Computed values

Compound, Space group, System, Theory, Remark, Result
Si-H bond cleavage of cluster Si(GeH3)3-H (SiGe model) by OH⁻(aq) with N(CH3)4⁺(aq), -, "3 extra explicit H2O, [preassociated etchant] = 1 M, associative mechanism", r2SCAN-D4/SMD//B3LYP-D4, this method missed its lab check, "Gibbs energy of the reactant complex relative to the separated reactants (25 °C) 25.0 kJ/mol; Gibbs energy of the first transition state relative to the separated reactants (Si-O forms, 25 °C) 49.7 kJ/mol; Gibbs energy of the intermediate relative to the separated reactants (adduct, 25 °C) 31.0 kJ/mol; Gibbs energy of the second transition state relative to the separated reactants (Si-H breaks and H transfer, 25 °C) 74.5 kJ/mol; Gibbs energy of the product complex relative to the separated reactants (25 °C) -63.6 kJ/mol"
InAlP2 (P-4m2) with C on 6.25% of the In sites (6.8×10²⁰ cm⁻³), -, "ordered alloy, periodic array of neutral dopants, at the undoped r2SCAN lattice, site symmetry m, no spin-orbit coupling", r2SCAN, "not checked against measurements; another form is close in energy, and other methods may prefer it", shift of the valence band edge on doping (aligned at the host's cores) 0.030 eV; spectral weight kept by the valence band edge 73 %; share of the valence band edge on C 0.5 %; spin splitting of the valence band edge (minority minus majority) 0.032 eV; shift of the conduction band edge on doping (aligned at the host's cores) 0.083 eV; spectral weight kept by the conduction band edge 71 %
the aqueous cleavage of the Ti-N bond of Ti(OH)3-NHTi(OH)3 (a cluster model of the oxidised surface of a nitride of Ti) by acetic acid, -, "3 further explicit waters, etchant at 1 mol/L, a path on which the metal first binds the new group", ωB97M-V/C-PCM//B3LYP-D4, "this method missed its lab check; no saddle was found, so a constrained structure stands in for it; includes the metal's uptake of water; the metal may hold too few waters; forms with a further bridge, which can be much lower, were left out", "Gibbs energy of the second transition state relative to the separated reactants (Ti-N breaks, 25 °C) -36.9 kJ/mol"
SiH2Cl2* scission to SiHCl2* + H* on Si-terminated IrSi (011) (axis convention b < a < c) precovered by 8.9 Cl nm⁻², -, slab cell with a surface area of 1.57 nm², optB88-vdW//rev-vdW-DF2, "the same calculation in rev-vdW-DF2 missed its lab check on clean surfaces' barriers; the layer rearranges into a higher form than its reference, and a lower one may exist; an adsorbed state may be short-lived", reverse activation barrier from the separately adsorbed products 1.46 eV
Mn-decorated (001) Σ5 twist GB in BCC Mo, -, "substitutional solute on the Mo site, 1.01 atoms nm⁻²", PBEsol, the functionals differ on the solute's moment, magnetic moment of the Mn solute 1.28 μB
beta-trisilicon tetranitride, -, "H_{i}–Mg_{Si} complex, spin magnetic moments of 1 and 0 μB in charge states 0 and -1, respectively, metastable in charge state 0", HSE06, from an extrapolated curve; such values missed their lab check, "relaxation energy (charge 0, from the geometry of charge -1) 0.56 eV; Huang Rhys factor (charge 0, from the geometry of charge -1) 8.1"
a-InGaO (In:Ga = 2:1), -, "In atom (neighbours O at 2.16, 2.19, 2.24, 2.24 and 2.29 Å; H at 1.89 Å; nearest metal In at 3.29 Å; 1.89 Å from the defect) at an O vacancy holding one H (charge +1; as H on metal; the missing O was bonded to 4 In; nearest metals In at 2.0 Å, In at 2.2 Å, In at 2.3 Å, In at 2.6 Å and In at 3.6 Å)", LAK on r2SCAN geometries, "such values missed their lab check, which had only other elements; a learned potential made the glass", quadrupole coupling C_Q of ¹¹⁵In 80 MHz; field-gradient asymmetry η 0.33
Si-O bond breaking by H2O in the water-solvated Si(OSiH3)F2-OSiH3 cluster model of SiO2, -, "microsolvated by 2 additional waters, in pure water, associative channel", ωB97M-V/C-PCM//B3LYP-D4, this method missed its lab check; the change with temperature is unreliable, "log10 of the Eyring rate per bond in s⁻¹ (80 °C, in pure water) 1.7; log10 of the Eyring rate per bond in s⁻¹ (160 °C, in pure water) 1.9"
a-InGaZnO4 terminated by OH at an areal density of 6.9 nm⁻², -, "band of the bend of OH bonded to Ga (one mode per cell) at the reacting site before the step O-H* + O-Si(SiCl3)Cl2* → (O)2Si(SiCl3)Cl* + HCl (earlier: Si2Cl6 binds at O-H and loses Cl as HCl; SiCl3 = trichlorosilyl), 1.2 nm² per periodic cell", PBEsol, "not checked against measurements; one small patch, and a learned potential made the glass", "infrared intensity (per cell, field normal to the surface) 9.9 km/mol"
polar orthorhombic (Pca21) HfO2 with Y on 6.25% of the cation sites and W on 3.12% of the cation sites, -, "stress-free, one quasi-random Hf29Y2WO64 cell", r2SCAN+rVV10, -, mean static permittivity (at fixed strain) 21.8; static permittivity along the long axis a (at fixed strain) 19.3; static permittivity along b (at fixed strain) 23.9; static permittivity along the polar axis c (at fixed strain) 22.2
4H-SiC, P63mc, "Sc on Si's site next to Ti on Si's site, 4H polytype, charge -1, on the Si site with 4 C at 1.88 to 1.89 Å", r2SCAN, -, Bader charge of Si (one atom 3.4 Å from the defect's centre) 2.74 e; Bader charge of C (one atom 3.5 Å from the defect's centre) -2.64 e; Bader charge of Si (one atom 4.0 Å from the defect's centre) 2.73 e; Bader charge of Si (mean over 2 atoms 4.1 Å from the defect's centre) 2.74 e; Bader charge of Si (one atom 4.6 Å from the defect's centre) 2.75 e
a-InGaO (In:Ga = 1:5), -, "O atom (bonded to 3 Ga at 1.88 to 2.06 Å), defect-free, melt-quenched sample 5", r2SCAN, such values missed their lab check; a learned potential made the glass, quadrupole coupling C_Q of ¹⁷O 2.99 MHz; field-gradient asymmetry η 0.82